DFT results

## dangling bond on an N atom bonded to two Al and one Ga, near Si3N4/polar-Al0.25Ga0.75N interfaces, 0.8 Å into the Al0.25Ga0.75N from interface 2, the N face, (000-1), of Al0.25Ga0.75N against Si3N4, total charge 0, reaction: N• + H2 → N-H + H
HISS results
remark: one path at one site in one model; the released atom ends up bonded, not free; the start is hardly a minimum; not checked against measurements
activation barrier in the forward direction: 0.08 eV